Computed values

Crystal; Symmetry; System; Method; Result
Th2PtSn2Ge; Imm2; no spin; r²SCAN+rVV10; energy of formation -0.73 eV per atom
Cs2Nb2O5S; P-1; -; r²SCAN+rVV10; "density 4.48 g/cm³; energy above competing phases 29 meV/atom; cohesive energy 5.78 eV/atom"
PbPtF6; R-3; -; HSE; calculated band gap 3.99 eV
Hg3Te2Cl2; I213; -; r²SCAN; net moment 0.00 μB per atom
solid solution of 40 mol% AlSb in GaSb, Ge-doped at a level of 10^20.05 cm⁻³, grown under hydrogen (10^−3 bar, 700 °C, anion share 0) and thermally annealed at 350 °C; -; -; HSE (33% exact exchange) defect energies in mass action; "log10 of the holes per cm³ 20.04; log10 of the solubility per cm³ 20.11; supersaturation -0.0257 eV"
SrNiN; P42/mmc; -; r²SCAN; volume 16.5 Å³ per atom
ZrN metal gate on 1.8 nm of HfO2 over 0.7 nm of SiO2 with 1 titanium atom(s) in the capping plane and with 3 oxygen-plane and 4 contact-plane sites vacant; -; -; PBEsol rigid separation; work of separation 9.46 J/m²
HfVCrGa4; I-4m2; -; r²SCAN; "largest atomic moment 2.73 μB; magnetisation 0.00 T; size of the spin polarisation at Fermi level 0.0 %"